DFT results

GGA-PBE run on tetragonal Ge3 Si2 Sn1 (I4̄m2) finished: formation energy per atom = 0.07 eV per atom
WC run on tetragonal Mn1 O6 Pb2 Ti1 (P4/mmm) finished: formation energy per atom = -2.03 eV per atom
RPBE run on Pb2HgSTe2 (P3m1) finished: formation energy per atom = -0.24 eV per atom
LDA run on monoclinic Ga1 Hg1 Sb2 Zn1 (P2/m) finished: formation energy per atom = 0.17 eV per atom
GGA-PBE run on Co2NiGe2Si (P3m1) (remark: doubtful: it includes the strain energy of another functional's geometry) finished: formation energy per atom = -0.09 eV per atom
r²SCAN run on monoclinic In1 Te4 V1 (P2/m) (remark: doubtful: it includes the strain energy of another functional's geometry) finished: formation energy per atom = -0.27 eV per atom
r2SCAN+D3(BJ) run on CdHgSSe (P3m1) (remark: doubtful: it includes the strain energy of another functional's geometry) finished: formation energy per atom = -0.51 eV per atom
GGA-PBE run on hexagonal As1 Be2 K2 Sb1 (P6̄m2) finished: formation energy per atom = -0.28 eV per atom
PET-MAD-S 1.6 (machine-learned potential) run on rhombohedral Br3 Cs2 F3 In2 (R3m) finished: formation energy per atom = -2.11 eV per atom
GGA-PBEsol run on SiGe2N4 (P21/m) (remark: doubtful) finished: formation energy per atom = -0.55 eV per atom
r²SCAN run on orthorhombic Ga1 In2 N2 Sb1 (Imm2) finished: formation energy per atom = -0.03 eV per atom
GGA-PBEsol run on hexagonal Mo1 Nb1 Ni6 (P6̄m2) finished: formation energy per atom = -0.19 eV per atom
rev-vdW-DF2 run on orthorhombic Mg1 O6 Pt3 (Cmmm) (remark: doubtful: it includes the strain energy of another functional's geometry) finished: formation energy per atom = -1.15 eV per atom
MACE-MPA-0 (machine-learned potential) run on rhombohedral Al3 Ga1 Se6 (R3) finished: formation energy per atom = -0.67 eV per atom
r²SCAN run on rock-salt MgO finished: formation energy per atom = -3.04 eV per atom [experiment: formation enthalpy -143.84 kcal/mol, or -3.1188 eV/atom (periclase)]
r2SCAN+rVV10 run on cubic Ba2 O6 Sn1 Ti1 (Fm3̄m) finished: formation energy per atom = -3.03 eV per atom
PET-OMAD-S+D3(BJ) (machine-learned potential) run on rhombohedral Ga2 N4 Sc1 Y1 (R3̄m) finished: formation energy per atom = -1.13 eV per atom
GGA-PBEsol run on orthorhombic Al1 F4 Li1 (Cmmm) finished: formation energy per atom = -3.37 eV per atom
LDA run on rhombohedral Co3 Ir1 Si4 (R3) (remark: doubtful: it includes the strain energy of another functional's geometry) finished: formation energy per atom = -0.70 eV per atom
GGA-PBE run on ZrHfN2 (P4/mmm) finished: formation energy per atom = -1.74 eV per atom
RPBE run on orthorhombic Fe1 Ir1 P1 (Amm2) (remark: doubtful: it includes the strain energy of another functional's geometry) finished: formation energy per atom = -0.31 eV per atom
GGA-PBE run on tetragonal Hf1 O6 Sn1 Sr2 (P4/mmm) finished: formation energy per atom = -2.82 eV per atom
TPSS run on Pt4BC (I4/mmm) (remark: doubtful: it includes the strain energy of another functional's geometry) finished: formation energy per atom = 0.50 eV per atom
WC run on trigonal Co1 Ru5 (P3̄m1) finished: formation energy per atom = 0.06 eV per atom
GGA-PBE run on tetragonal Ca1 In4 La3 (I4mm) finished: formation energy per atom = -0.51 eV per atom
GGA-PBE run on tetragonal Cu1 F5 Li4 (I4/mmm) (remark: doubtful: it includes the strain energy of another functional's geometry) finished: formation energy per atom = -2.45 eV per atom
PET-OMat-S (machine-learned potential) run on cubic Fe1 Si1 V1 (F4̄3m) finished: formation energy per atom = -0.33 eV per atom
vdW-DF run on tetragonal Co1 Cu3 Ti2 W2 (I4mm) finished: formation energy per atom = 0.07 eV per atom
r2SCAN+D3(BJ) run on hexagonal Bi1 Na6 Sb1 (P6̄m2) (remark: doubtful: it includes the strain energy of another functional's geometry) finished: formation energy per atom = -0.55 eV per atom
GGA-PBE run on rhombohedral Al1 B1 In2 O6 Zr1 (R3m) finished: formation energy per atom = -2.13 eV per atom
GGA-PBE run on cubic K2SnCl6 (Fm-3m) (remark: doubtful: it includes the strain energy of another functional's geometry) finished: formation energy per atom = -1.49 eV per atom [experiment: formation enthalpy -1518 kJ/mol (single crystal, 298 K)]
PBE+D3(BJ) run on monoclinic Br8 Hf1 Ti1 (P2) finished: formation energy per atom = -1.53 eV per atom